Simulation summary

| Formula | Case | Theory | Remark | Fractional soft-mode contribution to ε_ion along c |
|---|---|---|---|---|
| anatase TiO2 with 2 In for Ti and 1 W for Ti in 8 formula units | lowest arrangement found, stress-free, space group P1, the ideal anatase cell's axes a ≤ b | r²SCAN+rVV10 | this method missed its lab check; the cell is polar, so this may be a frozen ferroelectric's response | 0.14 |